{"formula": "trigonal Ga₂NAs", "sg": "P3m1, no. 156", "case": "(112̄0) slab, 7.1 Å film", "xc": "DFT (PBEsol)", "ionization potential [eV]": 4.98}
{"formula": "trigonal ZnCdO₂", "sg": "P3m1, no. 156", "case": "(112̄0) slab, 5.1 Å film", "xc": "DFT (LDA)", "ionization potential [eV]": 6.20}